Simulation summary

Crystal & Space group & Functional & Remark & Directional harmonic mean hole mass ⟨1/m$_{h}$*⟩⁻¹ [m_e] \\
\hline
Mg$_{3}$Ga$_{2}$O$_{6}$ & R3m & TASK & doubtful & 2.970 \\